First-principles data

the reaction SiH2Cl* → SiH2* + Cl* on Ni-terminated δ-Ni2Si(100) (axes b < a < c) was studied in r2SCAN+rVV10//rev-vdW-DF2 (remark: not checked against measurements), where its reaction energy for separately adsorbed reactants and products equals 0.22 eV.
Within optB88-vdW//r2SCAN+rVV10, the reaction O-H* + Ru(EtCp)2 → O-Ru(EtCp)* + EtCpH (Ru(EtCp)2 = bis(ethylcyclopentadienyl)ruthenium) at a full inhibitor layer of acetylacetone (enol) (bound by Hacac + OH* → C5H7O2* + H2O; 2.8 per nm²), less one molecule per cell, on Co native oxide surface model: wurtzite CoO(0001), 5.7 OH/nm², all bridging (1.40 nm² supercell) (remark: not checked against measurements; other bonds change too; this method nearly closes the oxide's gap) is found to have a reaction energy to the adsorbed products, relative to the separated reactants of 0.80 eV and a reaction energy including product desorption, relative to the separated reactants of 1.83 eV.
The reaction N-H* + SiMe3(NMe2) → N-SiMe3* + HNMe2 (SiMe3(NMe2) = (dimethylamino)trimethylsilane) on aminated m-HfO2(001) with 3.8 bridging NH2/nm² and 3.8 bridging OH/nm² (1.06 nm² supercell) was studied in optB88-vdW//r2SCAN+rVV10 (remark: not checked against measurements; the slab has a lower form), where its reaction energy to the adsorbed products, relative to the separated reactants equals -0.79 eV, its reaction energy including product desorption, relative to the separated reactants equals -0.32 eV and its reaction energy for desorption of the gaseous product equals 0.47 eV.
Within optB88-vdW//rev-vdW-DF2, the reaction TiCpCl3* + Al(CH3)3* → Al(CH3)3Cl* + TiCpCl2* on Al-terminated γ-TiAl(110) (remark: this method puts whole depositions too far uphill) is found to have a reaction energy for separately adsorbed reactants and products of -0.64 eV.
the surface reaction CH2_ads → CH_ads + H_ads on single-crystal Rh(111) was studied in RPBE//rev-vdW-DF2 (remark: not checked against measurements), where its reaction energy for separately adsorbed reactants and products equals -0.55 eV.
Within RPBE//rev-vdW-DF2, *AlCl4 → *AlCl3 + *Cl on the Al/Rh-terminated RhAl(110) facet (remark: this method puts whole depositions too far uphill) is found to have a reaction energy for separately adsorbed reactants and products of -0.29 eV.
the reaction Mo((CH3)3CN)2(N(CH3)2)* → Mo((CH3)3CN)2* + N(CH3)2* on Mo(110) was studied in rev-vdW-DF2 (remark: this method puts whole depositions too far uphill; a ligand is bound by another atom than usual), where its reaction energy for separately adsorbed reactants and products equals -0.83 eV.
the surface reaction CH3CH(CH3)OH_ads → CH3C(CH3)OH_ads + H_ads on single-crystal Ru(0001) was studied in rev-vdW-DF2 (remark: not checked against measurements), where its reaction energy for separately adsorbed reactants and products equals -0.14 eV.